Computed values

AlGaSc (P-6m2), Cd incorporated on the Ga sublattice, 1 out of 12 by DFT-r2SCAN → substitutional energy 0.68 eV
Hf2Co6B (Fm-3m), (111) surface, 12.9 Å film by DFT-r2SCAN → work function Φ 4.75 eV
Ag7ZnPt (Imm2) by PET-OMat-S (machine-learned potential) → isotropic shear modulus μ (Hill approximation) 26.76 GPa, E_VRH 73.57 GPa, Γ-point frequency of the computational cell's topmost phonon branch 157.0 1/cm, enthalpy of mixing ΔH_mix from the I4/mmm end members PtZn8 and PtAg8 -14.65 meV/atom, Poisson's ratio νH in the Hill approximation 0.375, isotropic aggregate VP 3.496 km/s
Ba2As, (100) slab, ~10 Å thick by optB88-vdW → computed Eg 0.00 eV
Mo5Nb2Ti (I4/mmm) by PET-OMAD-S (machine-learned potential) → bulk modulus K 208 GPa
K2TiF5 (Immm), (100) surface, 6.0 Å film by DFT-r2SCAN → γ_surf 0.53 J m⁻²
NiNb2(100) (I4/mcm), film 9.2 angstroms in thickness by DFT (LDA) → work function Φ 3.92 eV
Zn2Fe (I41/amd) by PBEsol+DMFT → long-time d-shell moment in the paramagnet (maximum over sites) 1.583 μ_B, largest instantaneous d-shell moment m_inst 2.123 μ_B, m*/m_band 4.891
MnIn3Mg2S8 (R-3m) by DFT-r2SCAN → DOS within ~0.4 eV of EF 0.145 states/eV per atom, degree of spin polarisation around EF 99.69 %, largest local spin magnetic moment μ_spin 4.004 μ_B
FeB (Cmcm), Zr incorporated on the Fe sublattice, 1 out of 12 by PBEsol+DMFT → long-time d-shell moment in the paramagnet (maximum over sites) 0.849 μ_B, largest instantaneous d-shell moment m_inst 1.860 μ_B
TaMoFe4 (P-3m1), (10-10) surface, 12.1 Å film by DFT-PBEsol (remark: doubtful) → avg. NN distance rNN 2.412 Å, film thickness (nucleus to nucleus) 10.97 Å, minimum interatomic distance 2.228 Å
Zn4Cd4S5Te3 (P3m1), neutral vacancy on the Te sublattice (next to 1 Cd and 3 Zn), 48-atom supercell, referenced to the pure elements by DFT (LDA) (remark: doubtful: it includes the strain energy of another functional's geometry) → formation enthalpy 3.56 eV
BaV2CoO8 (P-3), (11-20) surface, 7.7 Å film by DFT-HSE06 → largest local spin magnetic moment μ_spin 1.954 μ_B
Li2ReBr6 (P-31m), sheet, 1 layer by r2SCAN+rVV10 (remark: not the ground state) → valence band maximum below the vacuum level 6.81 eV
Cu2Ta(11-20) (P6/mmm), film 10.5 angstroms in thickness by DFT-r2SCAN → avg. NN distance rNN 2.500 Å, film thickness (nucleus to nucleus) 8.573 Å, minimum interatomic distance 2.400 Å
Ni2CoMo (I4/mmm) by DFT-HSE06 → DOS within ~0.4 eV of EF 0.601 states/eV per atom
Bi2ZnLa6 (P-62m) by DFT (LDA) → DOS within ~0.4 eV of EF 1.358 states/eV per atom
InCuGe2O6 (R3) by vdW-DF → DOS within ~0.4 eV of EF 0.732 states/eV per atom
Nb2Te3(010) (P21/m), film 7.2 angstroms in thickness by DFT-r2SCAN → γ_surf 0.67 J m⁻²
NiPd3Si2Ge2 (Pm) by optB88-vdW → DOS within ~0.4 eV of EF 0.304 states/eV per atom
Ti3IrRh2 (P4/mmm) by DFT-HSE06 → DOS within ~0.4 eV of EF 0.715 states/eV per atom
CdHgZn2Te3Se (Pm) by DFT-PBEsol (remark: doubtful: the gap is so narrow that the bands may be inverted) → electron effective mass 0.04 m₀
VZrHfS6, In incorporated on the vanadium sublattice in a sheet, 1 out of 4 by DFT-HSE06 (remark: doubtful: the moment doesn't fit the electron count, so bands are partly filled on this k-mesh) → computed largest energy gap near the Fermi level 1.036 eV, computed electronic gap between occupied and empty levels 0.000 eV, net spin magnetisation per cell 2.974 μ_B, largest local spin magnetic moment μ_spin 1.006 μ_B
Ag3GeS4(010) (Pmn21), film 13.6 angstroms in thickness by DFT-HSE06 (remark: doubtful: it includes the strain energy of another functional's geometry) → γ_surf 0.12 J m⁻²